Simulation summary

| formula | space group | case | theory | remark | conduction band minimum below the vacuum level [eV] |
|---|---|---|---|---|---|
| Si₂GeSn (100) | Fmm2 | 12.1 Å film, hydrogen-capped | DFT (LDA) | - | 3.73 |
| LaKS₂ (112̄0) | R3̄m | 8.5 Å film | DFT-PBEsol | - | 1.94 |
| NbScO₄ (010) | C2/c | 10.5 Å film | r²SCAN+D3(BJ)-ATM | doubtful: the cells may differ in a second way, such as a distortion that only some of them made, so their differences needn't come from the stated change | 3.13 |
| Mg2ZnO3 | Cmmm | (010) surface, 6.4 Å film | WC | - | 2.82 |
| ZnHg₄Se₄Te (010) | Imm2 | 8.7 Å film | DFT-HSE06 | - | 4.33 |
| Ag2PdO2 | C2/m | (110) surface, 8.5 Å film | DFT-r2SCAN | - | 5.42 |
| RuPSe | P21/c | (010) surface, 11.8 Å film | sX-LDA | - | 4.95 |
| RhAl3S6 | R-3 | (11-20) surface, 6.0 Å film | DFT-r2SCAN | - | 5.56 |
| Sb₂S₃ | P1̄ | two-dimensional structure, 1 layer | DFT (LDA) | - | 3.56 |
| Y2Sc3GaN6 | C2/m | (100) surface, 13.7 Å film | vdW-DF-cx | - | 2.47 |
| MoSc₂O₆ (001) | P4₂/mnm | 13.9 Å film | DFT-r2SCAN | - | 2.51 |
| In₂GeTe₆ (100) | C2/c | 12.4 Å film | DFT-HSE06 | - | 4.50 |